First-principles data

cesium mercury bromide Cs2HgBr in Cmcm by HSE06 (remark: doubtful) -> near-Fermi-level density of states (DOS, window half-width ≈ 0.2 eV) 0.438 states/eV per atom
TiNbSiC in P-6m2, using the TiNbGaC cell parameters by MS2 -> near-Fermi-level density of states (DOS, window half-width ≈ 0.2 eV) 0.470 states/eV per atom
FeB-type lanthanum monosilicide in Pnma by r²SCAN+rVV10 -> near-Fermi-level density of states (DOS, window half-width ≈ 0.2 eV) 0.807 states/eV per atom
intermetallic Ta3Pt in Pm-3n by PBEsol -> near-Fermi-level density of states (DOS, window half-width ≈ 0.2 eV) 1.228 states/eV per atom, polycrystalline shear modulus in the Voigt-Reuss-Hill approximation 104.2 GPa, VRH Young's modulus 273.6 GPa, C11 466.8 GPa, C12 133.0 GPa, C44 75.28 GPa
intermetallic Pt3Cu in I4/mmm by MGGAC -> near-Fermi-level density of states (DOS, window half-width ≈ 0.2 eV) 1.166 states/eV per atom, Fermi velocity averaged over the Fermi surface 2.778 10⁵ m/s
L12 TaRh3 by PBEsol -> near-Fermi-level density of states (DOS, window half-width ≈ 0.2 eV) 0.517 states/eV per atom, Fermi velocity averaged over the Fermi surface 5.390 10⁵ m/s
intermetallic TiAuGa2 in P4/mmm, using the TiAuAl2 cell parameters by MS-PBEl -> near-Fermi-level density of states (DOS, window half-width ≈ 0.2 eV) 0.451 states/eV per atom, Fermi velocity averaged over the Fermi surface 5.333 10⁵ m/s
gallium bismuthide in Fm-3m by HSE06 -> near-Fermi-level density of states (DOS, window half-width ≈ 0.2 eV) 0.514 states/eV per atom, Fermi velocity averaged over the Fermi surface 13.56 10⁵ m/s
intermetallic Ni5Al3 in Cmmm, biaxial ε_∥ = +1%, (100) plane by r2SCAN -> near-Fermi-level density of states (DOS, window half-width ≈ 0.2 eV) 0.496 states/eV per atom, elastic strain energy 1.478 meV/atom, mean biaxial stress (tension positive) 1.622 GPa
tetraindium tritelluride in R-3m by r²SCAN+SOC -> near-Fermi-level density of states (DOS, window half-width ≈ 0.2 eV) 0.460 states/eV per atom
intermetallic ZrOsSn in P-62m by BEEF-vdW -> near-Fermi-level density of states (DOS, window half-width ≈ 0.2 eV) 0.455 states/eV per atom
ordered Sn0.125Ge0.125Si0.75 in P3m1 by AM05 -> near-Fermi-level density of states (DOS, window half-width ≈ 0.2 eV) 0.083 states/eV per atom
calcium manganese oxide Ca2MnO3 in Immm by HSE06 -> near-Fermi-level density of states (DOS, window half-width ≈ 0.2 eV) 0.075 states/eV per atom, spin polarisation in the vicinity of the Fermi level 7.52 %, maximum site-projected spin moment 3.315 Bohr magnetons
intermetallic Ba2SrCaCu in P4/mmm, using the Ba2SrCaAg cell parameters by optB86b-vdW -> near-Fermi-level density of states (DOS, window half-width ≈ 0.2 eV) 0.986 states/eV per atom
intermetallic Ti6ZnSn in Pm-3, using the Ti6ZnGa cell parameters by HSE06 -> near-Fermi-level density of states (DOS, window half-width ≈ 0.2 eV) 0.718 states/eV per atom
A15 Ta3Au in Pm-3n, -0.5% uniaxial strain parallel to [001] by LAK -> near-Fermi-level density of states (DOS, window half-width ≈ 0.2 eV) 1.237 states/eV per atom
intermetallic TaW3Ag2 in Cmmm by PBEsol -> near-Fermi-level density of states (DOS, window half-width ≈ 0.2 eV) 0.623 states/eV per atom, polarization-averaged intraband plasma energy 5.566 eV, ρ_0λ averaged over transport directions 9.700 10⁻¹⁶ Ω m²
CaCuPtSi2 in I-4m2, -1.2% biaxial strain in the (001) plane by PBEsol -> near-Fermi-level density of states (DOS, window half-width ≈ 0.2 eV) 0.465 states/eV per atom, elastic strain energy 2.442 meV/atom, mean biaxial stress (tension positive) -1.921 GPa
intermetallic TiNb2Ru3 in P4/mmm by PBEsol -> near-Fermi-level density of states (DOS, window half-width ≈ 0.2 eV) 0.949 states/eV per atom, polycrystalline shear modulus in the Voigt-Reuss-Hill approximation 76.64 GPa, VRH Young's modulus 208.5 GPa, C11 358.8 GPa, C12 172.6 GPa, C13 211.9 GPa
intermetallic Hf2WAl3 in R-3m, ε = +3% along [0001], all other strain components zero by r²SCAN+SOC -> near-Fermi-level density of states (DOS, window half-width ≈ 0.2 eV) 0.584 states/eV per atom, elastic strain energy 13.36 meV/atom, σ (uniaxial, tension positive) 7.963 GPa
barium indium gallium germanide BaInGa2Ge in Imm2 by optB88-vdW -> near-Fermi-level density of states (DOS, window half-width ≈ 0.2 eV) 0.312 states/eV per atom
intermetallic Ca2RhAgGa in Imm2 by r²SCAN+SOC -> near-Fermi-level density of states (DOS, window half-width ≈ 0.2 eV) 0.448 states/eV per atom
Nb2TeSe3 in P3m1 by rVV10 -> near-Fermi-level density of states (DOS, window half-width ≈ 0.2 eV) 1.004 states/eV per atom, polycrystalline shear modulus in the Voigt-Reuss-Hill approximation 24.31 GPa, VRH Young's modulus 61.51 GPa, C11 122.6 GPa, C12 42.73 GPa, C13 14.64 GPa
In2Al3N3P2 in R3m, on the lattice of Ga2Al3N3P2 by PBEsol -> near-Fermi-level density of states (DOS, window half-width ≈ 0.2 eV) 0.136 states/eV per atom